First-principles data

## W2Mo2Se5Te3 (space group No. 156)
rev-vdW-DF2 results
cell length a: 3.388 Å
c-axis length: 26.92 Å